formula	method	remark	substitution energy (Pd taken from solid Pd, Si returned to solid Si) [eV]	segregation energy (from the like site 4.6 Å deep, negative if this site is favored) [eV]
Pd substituting for one Si atom at a depth of 1.4 Å in Si-terminated NiSi₂(111)	r²SCAN+rVV10 on rescaled rev-vdW-DF2 geometries	the same calculation in rev-vdW-DF2 missed its lab check on pure metals	0.06	0.49